amorphous Ga-Zn oxide (Ga:Zn = 1:2), Zn atom (with a share of the trapped electrons; neighbours O at 2.08 and 2.21 Å; H at 1.69 Å; nearest metal Ga at 2.52 Å; 1.36 Å from the defect) at an O vacancy holding one H (charge -1; as H on metal; the missing O was bonded to 1 Ga and 2 Zn; nearest metals Zn at 1.4 Å, Ga at 1.6 Å, Zn at 2.3 Å, Zn at 3.2 Å and Zn at 3.3 Å) by HSE06 on r2SCAN geometries (remark: such values missed their lab check; a learned potential made the glass; metals trap two of the electrons, and in HSE06 such forms are almost never as stable as charge +1) => quadrupole coupling C_Q of ⁶⁷Zn 25.6 MHz, field-gradient asymmetry η 0.71
amorphous In-Ga-Zn-O (In:Ga:Zn = 3:2:1), Zn atom (bonded to 4 O; 2.10 Å from the defect) at an O vacancy (charge +2; the missing O was bonded to 1 In, 1 Ga and 1 Zn; nearest metals Ga at 2.1 Å, Zn at 2.1 Å, In at 2.2 Å, Ga at 3.1 Å and Ga at 3.3 Å) by DFT-r2SCAN (remark: such values missed their lab check; a learned potential made the glass) => quadrupole coupling C_Q of ⁶⁷Zn 23.6 MHz, field-gradient asymmetry η 0.87
amorphous In-Ga-Zn-O (In:Ga:Zn = 1:3:6), Zn atom (bonded to 4 O at 1.92 to 1.99 Å), defect-free, melt-quenched sample 5 by HSE06 on r2SCAN geometries (remark: such values missed their lab check; a learned potential made the glass) => quadrupole coupling C_Q of ⁶⁷Zn -19.3 MHz
amorphous indium-zinc oxide (2:1 In:Zn), Zn atom (bonded to 4 O; 3.68 Å from the defect) at interstitial H (charge -1; as H on metal; nearest metals In at 1.8 Å, In at 1.9 Å, In at 3.0 Å, In at 3.4 Å and Zn at 3.7 Å) by HSE06 on r2SCAN geometries (remark: such values missed their lab check; a learned potential made the glass; usually not the lowest form at this charge; includes a lasting rearrangement of the glass) => quadrupole coupling C_Q of ⁶⁷Zn 32.7 MHz